- W2MoS3Se3, sheet: GGA-PBE (remark: doubtful) E_vac − E_CBM 3.69 eV
- carbon (C) [No. 227], (111) slab, slab thickness 10.3 Å, H-passivated: r2SCAN+D4 E_vac − E_CBM 0.45 eV
- ordered Ga₀.₈Al₀.₂As (010) surface [No. 8], 8.2 Å thick film: GGA-PBE E_vac − E_CBM 3.95 eV
- ordered Hf₀.₂₅Zr₀.₇₅Se₂ [No. 164], two-dimensional (2D) nanosheet, number of layers: 3: DFT-LDA E_vac − E_CBM 5.53 eV
- baddeleyite-type hafnium dioxide (010) surface, 10.4 Å thick film: PBE0@PBE E_vac − E_CBM 1.23 eV; vs measured: HfO2 (phase not stated): electron affinity 2.5 eV
- AlInO₃ (101̄0) surface [No. 194], 5.6 Å thick film: HSE06@PBE E_vac − E_CBM 4.11 eV
- SnSi [Pmma], (100) surface, 4.2 Å film, hydrogen-capped: DFT-LDA E_vac − E_CBM 3.24 eV
- lead diiodide (PbI₂) [No. 186], two-dimensional (2D) nanosheet, number of layers: 4: PBE+D3(BJ) E_vac − E_CBM 3.85 eV
- alpha-quartz germanium oxide (0001) surface, 7.7 Å thick film: DFT-LDA E_vac − E_CBM 5.91 eV
- ordered SnS₁.₅Se₀.₅ [No. 8], two-dimensional (2D) nanosheet, number of layers: 2: rev-vdW-DF2 (remark: doubtful) E_vac − E_CBM 5.42 eV
- löllingite (iron diarsenide), (010) slab, 17.6 Å thick film: rSCAN (remark: doubtful) E_vac − E_CBM 5.11 eV
- low quartz (silicon dioxide), (0001) slab, 9.1 Å thick film: r²SCAN E_vac − E_CBM 4.52 eV; vs measured: SiO2 (phase not stated): electron affinity 0.9 eV